Simulation summary

Within r²SCAN+rVV10, α-quartz SiO2(0001) with initially 9.7 Q2 silanols (OH groups) per nm², after 0.7 HF per nm² have adsorbed (1.44 nm² surface cell) (remark: from a provisional projection) is found to have a mean ICOHP of the intact back bonds to O before the modification (surface Si bonded to 1 F of the added atoms) of -8.92 eV and a mean ICOHP of the intact back bonds to O after the modification (surface Si bonded to 1 F of the added atoms) of -9.16 eV.